* Ge–Ge bond-breaking reaction between water and GeH(GeH3)(OH)-GeH3 (a cluster representing germanium) under aqueous conditions with H3PO4 as the assisting species, 3 more waters included explicitly, 1 mol dm⁻³ etchant, proceeds directly with no adduct: ωB97M-V/SMD//B3LYP-D4 (remark: this method missed its lab check; the change with temperature is unreliable; ωB97M-V's barriers for Ge and SiGe are far above those from measured etch rates) Gibbs energy barrier at 80 °C (largest rise from the reactants or any minimum reached first) 160.4 kJ/mol, log10 of the Eyring rate per bond in s⁻¹ (80 °C, 1 mol/L of etchant) -10.9, Gibbs energy barrier at 160 °C (largest rise from the reactants or any minimum reached first) 176.7 kJ/mol, log10 of the Eyring rate per bond in s⁻¹ (160 °C, 1 mol/L of etchant) -8.4
* second intermediate of Si-Si bond cleavage by OH⁻ in water, computed on the Si(SiH3)(OH)2-SiH3 cluster model of silicon, no further explicit waters, etchant at 1 mol/L, associative path; at this point: with the bond broken and a new group on the center: ωB97M-V/SMD//B3LYP-D4 intrinsic atomic orbital charge on the central Si 1.56 e, intrinsic atomic orbital charge on the leaving Si -0.27 e
* CHCHC* → CHC* + CH* on Si/Ti-terminated Ti5Si3(0001): harmonic transition-state theory on rev-vdW-DF2 (remark: this method missed its lab check on barriers; the program warned about an electronic state) log10 of the forward rate constant in s⁻¹ (200 °C) 0.9, log10 of the forward rate constant in s⁻¹ (300 °C) 3.0, log10 of the forward rate constant in s⁻¹ (400 °C) 4.5, log10 of the backward rate constant in s⁻¹ (300 °C, per site at unit coverages) -5.8
* a-InGaZnO4 terminated by OH at an areal density of 6.9 nm⁻², band of the antisymmetric C-H stretch of CH2 bonded to C and N (2 modes per cell) at the reacting site before the step O-SiH2(NEt2)* + H2O → O-SiH2(OH)* + HNEt2 (earlier: SiH2(NEt2)2 binds at O-H and loses NEt2 as HNEt2), simulation cell of 1.2 nm²: r²SCAN+rVV10 (remark: such values missed their lab check in r2SCAN+rVV10; one small patch, and a learned potential made the glass) harmonic wavenumber (intensity-weighted mean) 3040 cm-1, anharmonic wavenumber (Morse estimate) 2910 cm-1, harmonic wavenumber with D in place of H 2253 cm-1
* reaction Ru(Cp)* → Ru* + (Cp)* on Al/Ru-terminated RuAl(110): rev-vdW-DF2 (remark: this method missed its lab check; a much lower path may exist; DFT didn't follow the whole path) activation barrier from the adsorbed reactant 1.50 eV
* otherwise clean AlSb(110), reaction PH3(g) + CH3* → PH2* + CH4(g) (exchange with a surface group; the molecule's H atom bonds to the surface group's C atom, and the rest of the molecule stays on the surface) at a surface Al atom, a neighbouring Sb bears H, 1.61 nm² cell: r²SCAN+rVV10 zero-point correction to the activation barrier (from the adsorbed state) -0.08 eV, zero-point correction to the transition-state energy (relative to the separated reactants) 0.00 eV, zero-point correction to the adsorption energy before reaction 0.07 eV, zero-point correction to the reaction energy (from the separated reactants to the separated products) 0.07 eV
* yttrium-doped R3m InGaZnO4 with a dopant concentration of 1.4×10²¹ cm⁻³ (11.1% of the zinc sites), crystal with separate Ga and Zn layers, neutral dopants in a periodic supercell, undoped r2SCAN lattice parameters, without SOC: LAK on r²SCAN geometries (remark: not checked against measurements) Fermi level above the conduction band edge (undoped host with as many electrons in rigid bands) 1.309 eV, density of states at the Fermi level (undoped host with as many electrons in rigid bands) 2.1e+21 per eV per cm³
* amorphous Ga2O3, reaction Ga-O + H2 → Ga-H + H-O of one molecule with one Ga-O bond, at one 1.84 Å bond picked as typical, with the attacked Ga bonded to 5 O, and the leaving O to 3 Ga at angles of 99° and 129° to the bond: r²SCAN+rVV10 (remark: this method missed its lab check on reaction energies; a learned potential made the glass; the search is unsure in glasses with a metal; reducing the cations instead may be far more favourable; the attacked bond doesn't fully break) free energy of reaction (each gas at 1 bar, 25 °C) 1.45 eV, free energy of reaction (each gas at 1 bar, 400 °C) 1.93 eV, free energy of reaction (each gas at 1 bar, 900 °C) 2.58 eV
* cobalt substituted for silicon at the coincidence interface between silicon-terminated CoSi2(111) and titanium (0001), a single antisite atom per 0.86 nm², 7:12 in-plane cell ratio, misoriented by 10.9°, Ti strained -2.2%/-2.2%: PBEsol (remark: the same calculation in r2SCAN missed its lab check; an idealized interface, with no sites tried inside the Ti; the partner has distorted; the interface was relaxed in a higher electronic state; the conductor would break within itself first) Rice-Wang change in the work of separation per antisite atom (negative if embrittling) (antisite atom on the Ti fracture surface) 0.19 eV
* Br-passivated 2×1 Si(100) surface with each dimer atom capped by a single Br, one impact of a neutral 25 eV Kr atom, normal incidence, aimed 0.1 Å from the highest Si atom, on a line passing 0.77 Å from an Br 2.1 Å above the top and 0.10 Å from an Si at the top, slab at 0 K: r²SCAN molecular dynamics (remark: not checked against measurements; one trajectory, not a mean) kinetic energy of the reflected Kr 0.95 eV, share of its energy that the reflected Kr keeps 3.8 %, exit angle of the reflected Kr (from the normal) 21 degrees, scattering angle of the reflected Kr (from its incident direction) 159 degrees
* interstitial H atom close to the interface of amorphous HfO2 with single-layer WS2, depth 0.4 Å in 1L-WS2 (from interface 1), 1 O neighbours at q = +1, 1 Hf neighbours at q = -1: r²SCAN+rVV10 (remark: one site in one model; its depth differs with its charge; the same calculation in HSE06 missed its lab check) effective correlation energy U (charge 0) -3.34 eV
* tetragonal KNbO3(001) thin film (space group P4mm) with iron (001) top and bottom electrodes shorted together, film: 17 cation layers, termination: KO, electrodes: Fe (bcc) strained to the film, model: abrupt single-domain: r²SCAN+rVV10 (remark: the same calculation in HSE06 missed its lab check; sensitive to the k-mesh; carriers spilled into the film in r2SCAN+rVV10, so barriers and fields reflect a pinned band edge, not the interface) electron barrier (interface that the polarization points away from) 0.37 eV, electron barrier (interface that the polarization points toward) -0.48 eV, hole barrier (interface that the polarization points away from) 1.60 eV, hole barrier (interface that the polarization points toward) 2.45 eV
* germanium-I, As–Bi defect pair (As_Ge–Bi_Ge), charge-state-specific ground-state geometry: r2SCAN lowest principal value of the elastic dipole (positive if it expands the crystal) (charge 0) 6.6 eV, middle principal value of the elastic dipole (positive if it expands the crystal) (charge 0) 6.6 eV, highest principal value of the elastic dipole (positive if it expands the crystal) (charge 0) 10.8 eV
* C5H7O2⁻ binding to [Co(H2O)6]³⁺ in water to give [Co(C5H7O2)(H2O)4]²⁺ with release of 2 H2O, ligand, in any protonation state: acetylacetonate: LC-ωPBE-D3(BJ)/SMD//B3LYP-D4 with no outer waters (remark: the same calculation in ωB97M-V/SMD missed its lab check; the method's mean absolute error on like measurements is 10.4 log units) log10 of the binding constant at 25 °C 32.5
* amorphous In-Ga-Zn-O (In:Ga:Zn = 5:1:6), O atom (bonded to 1 In, 1 Ga and 1 Zn; 2.82 Å from the defect) at an O vacancy holding one H (charge +1; as H on metal; the missing O was bonded to 4 Zn; nearest metals Zn at 1.9 Å, Zn at 1.9 Å, Zn at 1.9 Å, Zn at 2.2 Å and Ga at 3.4 Å): LAK on r²SCAN geometries (remark: such values missed their lab check; a learned potential made the glass) quadrupole coupling C_Q of ¹⁷O 4.41 MHz
* zinc-blende gallium arsenide (F-43m), S–Si defect pair (S_As–Si_Ga), charge 0, C3v symmetry, local vibrational mode: the 3rd highest of 3: r2SCAN (remark: may lie within the host's longitudinal optical band) isotope shift of the harmonic wavenumber (³⁰Si in place of ²⁸Si at the defect's Si) -4.4 cm-1